Simulation summary

| formula | system | theory | remark | energy relative to AbC AccA stacking [meV per unit cell] | d_int (distance between the layers' facing atomic planes) [Å] | change in electrostatic potential from the bottom vacuum to the top vacuum [mV] | interlayer shear mode of rigid layers [1/cm] | rigid-layer compressional mode frequency [1/cm] |
|---|---|---|---|---|---|---|---|---|
| bilayer of GaSe-type GaInS2 (S-In-Ga-S from the bottom) on ZrS2 in AbC BaaB stacking | site order bottom to top, uppercase = anion, coherently strained layers | DFT-LDA | not checked against measurements | 21.11 | 2.916 | 357.5 | 12.1 | 33.1 |